formula  symmetry  system  method  remark  work function Φ [eV]
Ag4Al5 (100) surface  P-1, triclinic  slab thickness = 8.1 Å  PBEsol  -  4.2
Au2InSn  -  (11-20) film, about 8 Å thick (on the ordered crystal's own axes), with Al for the outermost In  PBEsol  -  4.6
SrNi2Ga2  -  (101)-oriented slab, thickness: approx. 12 Å, indexing: ordered cell, substitution: In for outermost Ga  HISS+SOC  -  4.0
Fe7Co (11-20) surface  P-6m2, hexagonal  slab thickness = 4.9 Å  r2SCAN  doubtful  4.6
ScHf4Rh5 (110) surface  P4/mmm, tetragonal  slab thickness = 4.6 Å  r2SCAN+SOC  -  3.9
MoMnFeAl  F-43m  (110) surface, 6.1 Å film  PBEsol  -  4.9
YFe4Sn6  -  (001) film, about 9 Å thick (on the ordered crystal's own axes)  AM05  -  4.3
Ta4VMn5 (101) surface  P4/mmm, tetragonal  slab thickness = 5.9 Å  HSE06  -  3.9
LaNiBi (110) surface  F-43m, cubic  slab thickness = 7.0 Å  PBEsol  -  3.4
PdF3 (10-10) surface  P321, trigonal  slab thickness = 10.9 Å  PBEsol  -  8.0
InSn  P-6m2  (11-20) surface, 14.6 Å film  r2SCAN  doubtful: the cells may differ in a second way, such as a distortion that only some of them made, so their differences needn't come from the stated change  4.1
Pd5Au (100) surface  Cmmm, orthorhombic  slab thickness = 7.8 Å  PBEsol  -  5.3
BaZnBiSb (100) surface  I4/mmm, tetragonal  slab thickness = 11.3 Å  PBEsol  -  3.8
MgHf2In3 (100) surface  Cmmm, orthorhombic  slab thickness = 4.2 Å  r2SCAN+SOC  -  3.9
tetragonal Heusler MnRh2Sb (100) surface  -  slab thickness = 8.2 Å  r2SCAN+rVV10  -  4.5
LaTaSi3  -  (11-20)-oriented slab, thickness t ≈ 9 Å (ordered-cell indices)  N12  -  4.1
TlSbO4  Cmmm  (100) surface, 3.4 Å film  PBEsol  -  6.2
V3Te2  I4/mmm, tetragonal  free-standing 2D crystal, 3-layer  HSE06+D3(BJ)  -  4.1
CaLa4Au5  -  (110)-oriented slab, roughly 10 Å in thickness, a {110} face of the cubic parent, outermost calcium substituted with lithium  PBEsol  -  2.9
Ir4Al  -  (100)-oriented slab, roughly 9 Å in thickness, a {310} face of the cubic parent, outermost iridium substituted with copper  HSE06  -  4.8
PdAuCu3 (001) surface  C2/c, monoclinic  slab thickness = 6.5 Å  WC  -  5.0
Mg3RuPd2Sn3 (10-10) surface  P-62m, hexagonal  slab thickness = 6.6 Å  HISS  -  4.3
Fe4Zn3  -  (001) film, about 10 Å thick ({100} on the underlying cubic axes), with Ag for the outermost Zn  PBEsol  -  4.4
VMo2 (010) surface  Cmcm, orthorhombic  slab thickness = 6.5 Å  PBEsol  -  4.7
CrAl  Pnma  (010) surface, 4.1 Å film  MGGAC  doubtful  4.6
Mg2B (11-20) surface  P-3m1, trigonal  slab thickness = 9.4 Å  PBEsol  -  3.8
CoNiSi4 (100) surface  Pmmn, orthorhombic  slab thickness = 3.8 Å  r2SCAN  -  4.7
HfGe2  -  (100) film, about 8 Å thick, with Sn for the outermost Ge  optB88-vdW  -  4.6
Pd5SnSe2  I4/mmm, tetragonal  free-standing 2D crystal, 2-layer  r2SCAN  -  5.0
Nb4Pt (100) surface  C2/m, monoclinic  slab thickness = 19.9 Å  r2SCAN  -  3.6
YRhZn  -  (10-10) film, about 12 Å thick (on the ordered crystal's own axes), with Co for the outermost Rh  HSE06  -  3.0
CaZn2Al2  -  (100)-oriented slab, approximately 8 Å thick, with Si on the outermost Al sites  SOGGA  -  3.9